Within r2SCAN+rVV10, the brookite-structured titanium dioxide (110)–nickel(111) interface is found to have an interfacial spacing d of 1.74 Å. the TiCr2/indium phosphide (001) interface was studied in r2SCAN meta-GGA, where its interface energy E_int equals 0.04 J/m^2. Within r2SCAN+rVV10, NdHg(100) [Pm-3m]/lithium orthotantalate (001) [C2/c] (remark: this method failed a lab check: work of separation) is found to have a work of separation W_sep of 1.28 J/m^2. Within HSE06 + SOC, the AlGaN (Al fraction 0.4375)/AlGaN (Al fraction 0.875) heterojunction (substrate: AlN(0001)) (remark: this method failed a lab check: barrier for holes) is found to have a valence-band offset (Al0.4375Ga0.5625N minus Al0.875Ga0.125N) of 0.430 eV. Within HSE06 hybrid DFT, S_N substitutional defect at the TiN(111)/GaN(10-10) heterointerface (3.03 × 10¹⁴ atoms per square centimeter) (remark: a lone dopant may differ; an idealized interface; the same calculation in r2SCAN failed its lab check on Si and Ge) is found to have a Schottky barrier height for electrons, φBn of 0.27 eV and a valence-band Schottky barrier of 2.93 eV. Within r2SCAN meta-GGA, the amorphous hafnium silicate/Zr3Mn interface (remark: a learned potential made the glass; this method failed a lab check: effective work function on HfO₂) is found to have an effective workfunction Φ_eff of 3.807 eV. Within r2SCAN+rVV10, the tetragonal zirconia-structured hafnium oxide (001)–titanium nitride (001) interface is found to have an interfacial spacing d of 2.19 Å. Within r2SCAN+rVV10 with HSE06 band edges, lanthanum disilicate (001) [P2_1/c]/magnesium fluoride (101) [P4_2/mnm] is found to have a valence-band offset (La2Si2O7 minus MgF2) of 2.96 eV and a conduction-band offset (La2Si2O7 minus MgF2) of 0.28 eV.